Q: What does GLLB-SC give for CuBS2 [I-42d]?
A: The theoretical excess of the least direct gap over the band gap in GLLB-SC is 0.00 eV.

Task: estimate the GLLB-SC result for Nb2SrKO6F [Immm].
Answer: theoretical excess of the least direct gap over the band gap in GLLB-SC 0.63 eV

Task: estimate the GLLB-SC result for Ni3Ta2S8 [Pbam].
Answer: theoretical excess of the least direct gap over the band gap in GLLB-SC 0.09 eV

Task: estimate the GLLB-SC result for Cu2AlBS4 [I-4].
Answer: theoretical excess of the least direct gap over the band gap in GLLB-SC 0.00 eV

Q: What does GLLB-SC give for Ba2GeAs2 [P2_1/c]?
A: The theoretical excess of the least direct gap over the band gap in GLLB-SC is 0.26 eV.

Q: What does GLLB-SC give for arsenopyrite-type RhP2 [P21/c]?
A: The theoretical excess of the least direct gap over the band gap in GLLB-SC is 0.30 eV.

Task: estimate the GLLB-SC result for cubic pyrochlore Y2Ge2O7.
Answer: theoretical excess of the least direct gap over the band gap in GLLB-SC 0.08 eV

Task: estimate the GLLB-SC result for ordered Ba1.5Sr1.5BiN [P6_3/mmc].
Answer: theoretical excess of the least direct gap over the band gap in GLLB-SC 0.00 eV

Task: estimate the GLLB-SC result for HfSi2O6 [C2/c].
Answer: theoretical excess of the least direct gap over the band gap in GLLB-SC 0.00 eV

Task: estimate the GLLB-SC result for zinc-blende ZnS [F-43m].
Answer: theoretical excess of the least direct gap over the band gap in GLLB-SC 0.00 eV

Task: estimate the GLLB-SC result for ZnNa2GeO4 [Pc].
Answer: theoretical excess of the least direct gap over the band gap in GLLB-SC 0.06 eV